Simulation summary

Na₂Tl₂Se₃ [C2/m, No. 12]; r2SCAN+rVV10 shifted to the HSE06 gap; static refractive index n(0) 3.55; high-frequency dielectric constant 12.6; optical anisotropy Δn in the long-wavelength limit 2.686; birefringence at 589 nm 1.943; photon energy at which the direct absorption coefficient reaches 1 μm⁻¹ 0.97 eV; computed absorption threshold measured from the band-gap energy 0.22 eV
AlSiS [R3̄m, No. 166]; r2SCAN+rVV10 shifted to the HSE06 gap; static refractive index n(0) 2.66; high-frequency dielectric constant 7.05; index of refraction n for 589 nm light 2.88; optical anisotropy Δn in the long-wavelength limit 0.087; birefringence at 589 nm 0.087; photon energy at which the direct absorption coefficient reaches 1 μm⁻¹ 2.80 eV
BaGePoO₆ [P6̄c2, No. 188]; r2SCAN shifted to the HSE06 gap; static refractive index n(0) 1.95; high-frequency dielectric constant 3.79; index of refraction n for 589 nm light 2.01; optical anisotropy Δn in the long-wavelength limit 0.102; birefringence at 589 nm 0.129; Abbe value 17
KMg₄AsP₂ [P4/mmm, No. 123]; r2SCAN shifted to the HSE06 gap; static refractive index n(0) 2.54; high-frequency dielectric constant 6.44; index of refraction n for 589 nm light 2.80; optical anisotropy Δn in the long-wavelength limit 0.037; birefringence at 589 nm 0.057; photon energy at which the direct absorption coefficient reaches 1 μm⁻¹ 2.37 eV
Rb₂ZnCl₄ [Pnma, No. 62]; r2SCAN+rVV10 shifted to the HSE06 gap; static refractive index n(0) 1.63; high-frequency dielectric constant 2.67; index of refraction n for 589 nm light 1.65; optical anisotropy Δn in the long-wavelength limit 0.018; birefringence at 589 nm 0.019; Abbe value 48
ZrNiPb half-Heusler; r2SCAN shifted to the HSE06 gap; static refractive index n(0) 4.56; high-frequency dielectric constant 20.8; index of refraction n for 589 nm light 4.59; photon energy at which the direct absorption coefficient reaches 1 μm⁻¹ 1.24 eV; computed absorption threshold measured from the band-gap energy 0.83 eV; photon energy at which the direct absorption coefficient reaches 10 μm⁻¹ 1.46 eV
NaScBr₃ [P1̄, No. 2]; r2SCAN+rVV10 shifted to the HSE06 gap; static refractive index n(0) 2.29; high-frequency dielectric constant 5.23; index of refraction n for 589 nm light 2.27; optical anisotropy Δn in the long-wavelength limit 0.706; birefringence at 589 nm 1.400; photon energy at which the direct absorption coefficient reaches 1 μm⁻¹ 1.18 eV
Na₄PoSe [P4/mmm, No. 123]; r2SCAN+rVV10 shifted to the HSE06 gap; static refractive index n(0) 2.07; high-frequency dielectric constant 4.30; index of refraction n for 589 nm light 2.28; optical anisotropy Δn in the long-wavelength limit 0.013; birefringence at 589 nm 0.012; photon energy at which the direct absorption coefficient reaches 1 μm⁻¹ 2.22 eV
PbMgGe2Cl8 [P-1]; r2SCAN shifted to the HSE06 gap + SOC; static refractive index n(0) 1.99; high-frequency dielectric constant 3.96; index of refraction n for 589 nm light 2.06; optical anisotropy Δn in the long-wavelength limit 0.077; birefringence at 589 nm 0.084; Abbe value 19
Ba3P2Se8 [P21/c]; r2SCAN+rVV10 shifted to the HSE06 gap; static refractive index n(0) 2.45; high-frequency dielectric constant 6.01; index of refraction n for 589 nm light 2.65; optical anisotropy Δn in the long-wavelength limit 0.086; birefringence at 589 nm 0.118; photon energy at which the direct absorption coefficient reaches 1 μm⁻¹ 2.57 eV
KCdSbCl₆ [P312, No. 149]; r2SCAN+rVV10 shifted to the HSE06 gap; static refractive index n(0) 1.89; high-frequency dielectric constant 3.56; index of refraction n for 589 nm light 1.95; optical anisotropy Δn in the long-wavelength limit 0.031; birefringence at 589 nm 0.035; Abbe value 18
Rb₃AgGe₄ [Pmmn, No. 59]; r2SCAN shifted to the HSE06 gap; static refractive index n(0) 2.84; high-frequency dielectric constant 8.06; index of refraction n for 589 nm light 3.62; optical anisotropy Δn in the long-wavelength limit 0.529; birefringence at 589 nm 1.004; photon energy at which the direct absorption coefficient reaches 1 μm⁻¹ 1.84 eV
Cs₂CdBr₄ [P2₁/c, No. 14]; r2SCAN+rVV10 shifted to the HSE06 gap; static refractive index n(0) 1.74; high-frequency dielectric constant 3.01; index of refraction n for 589 nm light 1.77; optical anisotropy Δn in the long-wavelength limit 0.027; birefringence at 589 nm 0.029; Abbe value 31
Cs₃VO₂S₂ [Imm2, No. 44]; r2SCAN+rVV10 shifted to the HSE06 gap; static refractive index n(0) 1.90; high-frequency dielectric constant 3.60; index of refraction n for 589 nm light 1.98; optical anisotropy Δn in the long-wavelength limit 0.116; birefringence at 589 nm 0.183; Abbe value 14
Ba5Ta4O15 [P-3m1]; r2SCAN shifted to the HSE06 gap; static refractive index n(0) 2.06; high-frequency dielectric constant 4.26; index of refraction n for 589 nm light 2.11; optical anisotropy Δn in the long-wavelength limit 0.079; birefringence at 589 nm 0.085; Abbe value 34
Ca2FeAsO6 [P4mm]; r2SCAN+U shifted to the HSE06 gap; static refractive index n(0) 1.93; high-frequency dielectric constant 3.74; index of refraction n for 589 nm light 1.98; optical anisotropy Δn in the long-wavelength limit 0.007; birefringence at 589 nm 0.009; Abbe value 27
UH₄C₈O₆ [P1̄, No. 2]; r2SCAN+rVV10 shifted to the HSE06 gap; static refractive index n(0) 1.85; high-frequency dielectric constant 3.43; index of refraction n for 589 nm light 1.91; optical anisotropy Δn in the long-wavelength limit 0.348; birefringence at 589 nm 0.411; Abbe value 18
RbSrPS₄ [P2₁/m, No. 11]; r2SCAN+rVV10 shifted to the HSE06 gap; static refractive index n(0) 2.03; high-frequency dielectric constant 4.13; index of refraction n for 589 nm light 2.09; optical anisotropy Δn in the long-wavelength limit 0.046; birefringence at 589 nm 0.054; Abbe value 24
Li2Y2USe6 [C2/m]; r2SCAN+rVV10 shifted to the HSE06 gap; static refractive index n(0) 2.36; high-frequency dielectric constant 5.58; index of refraction n for 589 nm light 2.48; optical anisotropy Δn in the long-wavelength limit 0.135; birefringence at 589 nm 0.165; photon energy at which the direct absorption coefficient reaches 1 μm⁻¹ 2.86 eV
BaCu2(TeO3)2Cl2 [P21]; r2SCAN shifted to the HSE06 gap; static refractive index n(0) 1.93; high-frequency dielectric constant 3.72; index of refraction n for 589 nm light 1.98; optical anisotropy Δn in the long-wavelength limit 0.027; birefringence at 589 nm 0.031; Abbe value 23
double perovskite Ba₂InTaO₆; r2SCAN shifted to the HSE06 gap; static refractive index n(0) 2.02; high-frequency dielectric constant 4.08; index of refraction n for 589 nm light 2.06; Abbe value 40; photon energy at which the direct absorption coefficient reaches 1 μm⁻¹ 5.99 eV; computed absorption threshold measured from the band-gap energy 0.08 eV
FrInH4 [I41/amd]; r2SCAN shifted to the HSE06 gap; static refractive index n(0) 1.71; high-frequency dielectric constant 2.91; index of refraction n for 589 nm light 1.74; optical anisotropy Δn in the long-wavelength limit 0.006; birefringence at 589 nm 0.007; Abbe value 28
Cs₃CeBi₂S₆ [C2/m, No. 12]; r2SCAN+rVV10 shifted to the HSE06 gap; static refractive index n(0) 2.28; high-frequency dielectric constant 5.19; index of refraction n for 589 nm light 2.37; optical anisotropy Δn in the long-wavelength limit 0.122; birefringence at 589 nm 0.144; Abbe value 20
KCo₄(PO₄)₃ [Pnnm, No. 58]; r2SCAN+U shifted to the HSE06 gap; static refractive index n(0) 1.69; high-frequency dielectric constant 2.84; index of refraction n for 589 nm light 1.70; optical anisotropy Δn in the long-wavelength limit 0.018; birefringence at 589 nm 0.019; Abbe value 53